Simulation summary

Pr3Co11B4 [P6/mmm]
functional: DFT (r2SCAN)
total magnetic moment without the 4f contribution: 9.7 μB per formula unit
magnetisation excluding the 4f contribution: 0.51 T
P(EF) in % without 4f magnetic moments: -66